In₂AsBi in P-4m2 was studied in PET-MAD-S 1.6 (machine-learned potential), where its elastic constant C44 equals 15.37 GPa, its Poisson's ratio (Hill average) equals 0.353, its longitudinal speed of sound in a polycrystal equals 3.104 km/s, its transverse speed of sound in a polycrystal equals 1.480 km/s and its elastic Debye temperature equals 166.2 K. SrCuCrF₆ in P-31c was studied in PBE+U, where its volume equals 15.2 Å³ per atom.